Simulation summary

Nb2VMo intermetallic (space group C2) by DFT-LDA (remark: doubtful: it includes the strain energy of another functional's geometry) -> mixing energy relative to V3Mo and Nb3Mo in the Immm structure 38.33 meV per atom